Calculated properties

dissociation of adsorbed cyclo[CCHCHCHCH] into cyclo[CCCHCHCH]* and H* on Al/Co-terminated CoAl(110) by RPBE//rev-vdW-DF2 -> energy barrier for the surface reaction from the adsorbed initial state 0.31 eV
aqueous-phase [In(CH₃S)(H₂O)₅]2+, distorted octahedral, singlet, ligand bound by 1 thiol S; ligand, in any protonation state: methanethiolate by ωB97M-V/SMD//B3LYP-D4 with no outer waters -> IAO net charge q(In) 1.46 e, intrinsic atomic orbital charge on the methanethiolate ligand -0.33 e, average net charge per water ligand from IAO population analysis 0.17 e, maximum hydrogen IAO charge 0.442 e